DFT results

Formula  Symmetry  Theory  Average DOS within approximately ±0.4 eV of the Fermi level [states/eV per atom]  Degree of spin polarisation around EF [%]  Maximum spin magnetic moment on a single atom [μ_B]
FeCo6Pt7  C2/m  DFT (LDA)  1.242  -41.84  2.812